Computed values

[ωB97M-V/SMD//B3LYP-D4] the aqueous cleavage of the Si-Si bond of Si(OH)3-SiH3 (a cluster model of silicon) by F⁻, 2 further explicit waters, etchant at 1 mol/L, associative path (remark: this method missed its lab check; B3LYP-D4 and ωB97M-V disagree, so the saddle may be misplaced): ΔE‡_elec(gas) contribution to ΔG‡ (25 °C) = 31.0 kJ mol⁻¹, continuum solvation contribution to the Gibbs energy of activation at 25 °C = 7.5 kJ mol⁻¹, zero-point correction to the Gibbs free energy barrier at 25 °C = -3.6 kJ mol⁻¹, thermal contribution to the activation enthalpy (excluding zero-point energy) at 25 °C = 0.6 kJ mol⁻¹, entropy correction (-TΔS) to the Gibbs activation energy at 25 °C = -0.4 kJ mol⁻¹
[ωB97M-V/SMD//B3LYP-D4] Ga–O bond cleavage in GaF2(H2O)-OGa(OH)2(H2O) (a cluster model of Ga2O3) by OH⁻ in aqueous solution, 3 further explicit waters, etchant at 1 mol/L, hydrolysis (remark: this method missed its lab check; the metal has fewer neighbors than in many solids, so may react far more easily than its film; the metal may hold too few waters; ωB97M-V's barriers on metals are below measured ones; forms with a further bridge, which can be much lower, were left out): ΔE‡_elec(gas) contribution to ΔG‡ (25 °C) = 20.3 kJ mol⁻¹, continuum solvation contribution to the Gibbs energy of activation at 25 °C = 9.3 kJ mol⁻¹, zero-point correction to the Gibbs free energy barrier at 25 °C = -1.4 kJ mol⁻¹, thermal contribution to the activation enthalpy (excluding zero-point energy) at 25 °C = -2.9 kJ mol⁻¹, entropy correction (-TΔS) to the Gibbs activation energy at 25 °C = 5.2 kJ mol⁻¹
[ωB97M-V/SMD//B3LYP-D4] Si(NH2)3-NHSi(NH2)3 + HF reaction in water (Si–N bond breaking, silicon nitride cluster model), 3 further explicit waters, etchant at 1 mol/L, associative path (remark: this method missed its lab check; probably overstates the barrier, as another protonated group would leave first; ωB97M-V's Si-N barriers are far below those from measured etch rates): ΔE‡_elec(gas) contribution to ΔG‡ (25 °C) = 57.7 kJ mol⁻¹, continuum solvation contribution to the Gibbs energy of activation at 25 °C = 10.1 kJ mol⁻¹, zero-point correction to the Gibbs free energy barrier at 25 °C = -13.9 kJ mol⁻¹, thermal contribution to the activation enthalpy (excluding zero-point energy) at 25 °C = -0.1 kJ mol⁻¹, entropy correction (-TΔS) to the Gibbs activation energy at 25 °C = -0.3 kJ mol⁻¹
[ωB97M-V/SMD//B3LYP-D4] aqueous cleavage of the Si-O bond of Si(OH)3-OB(OH)3⁻ (a cluster model of borosilicate glass) by F⁻, 3 further explicit waters, etchant at 1 mol/L, associative path (remark: this method missed its lab check; continuum solvation is poor at so high a charge): ΔE‡_elec(gas) contribution to ΔG‡ (25 °C) = 196.6 kJ mol⁻¹, continuum solvation contribution to the Gibbs energy of activation at 25 °C = -201.4 kJ mol⁻¹, zero-point correction to the Gibbs free energy barrier at 25 °C = 18.1 kJ mol⁻¹, thermal contribution to the activation enthalpy (excluding zero-point energy) at 25 °C = -9.4 kJ mol⁻¹, entropy correction (-TΔS) to the Gibbs activation energy at 25 °C = 77.1 kJ mol⁻¹